Calculated properties

## AlSCl in P3m1, +0.5% uniaxial strain along [1-100]
PET-OMAD-S+D3(BJ) (machine-learned potential) results
energy difference ΔE with respect to the unstrained lattice: 0.129 meV atom⁻¹
uniaxial stress (+ tensile, − compressive): 0.386 GPa